According to r2SCAN+D3(BJ), Se(S)[0] in Hf2SSe2Te (Pm) (24-atom host supercell) (remark: doubtful) has a density of states N(E) averaged over approximately E_F ± 0.4 eV of 0.060 states/eV per atom.
According to DFT-PBE, Pb2PF (11-20) (R-3m) (thickness t = 8.3 Å) has an EA of 3.6 eV.
According to DFT-PBE, In5AlAs6 (010) (Cm) (thickness t = 12.8 Å) has an EA of 4.0 eV.
At the DFT-PBE level, NiCoO2 (R-3m) shows a density of states N(E) averaged over approximately E_F ± 0.4 eV of 0.639 states/eV per atom, a spin polarisation in the vicinity of the Fermi level of -86.91 % and a maximum local spin moment of 2.378 μ_B.
At the DFT-PBE level, anti-NiAs-type NbN shows a cell length a of 2.982 Å and a c-axis length of 5.564 Å. Experimentally, it has a = 2.968, c = 5.535 Å (δ', anti-NiAs type, nominal formula, NbNx).
At the DFT-PBE level, V(Si)[0] (site 3 of 10) in GeSi5 (P3m1) (48-atom host supercell) shows an average nearest-neighbor outward relaxation at the defect site of 0.413 Å and a largest displacement magnitude among host-lattice atoms of 0.674 Å.
At the DFT-PBE level, TiZrSi2 (100) (Pmn2_1) (thickness t = 5.6 Å) shows a WF of 3.9 eV.
According to DFT-PBEsol, a neutral N vacancy in epsilon-Ti2N (P42/mnm) (24-atom cell) has a density of states N(E) averaged over approximately E_F ± 0.4 eV of 0.626 states/eV per atom.
According to PBE+D3, the (110) surface of K2RbCl3 (I4/mmm) (12.7 Å film) has an ionization potential of 6.1 eV.
At the DFT (LDA) level, PdTiSi2 (100) (Pmn2_1) (thickness t = 7.8 Å) (remark: doubtful: it includes the strain energy of another functional's geometry) shows a surface energy σ of 1.5 J/m^2.
At the PBE0@PBE level, Zn3S2Se (100) (Imm2) (thickness t = 7.7 Å) shows a calculated band gap of 4.2 eV.
According to PBE+D3(BJ), CuPt-ordered GaInSb2 (11-20) (thickness t = 4.4 Å) has an ionization potential of 4.8 eV.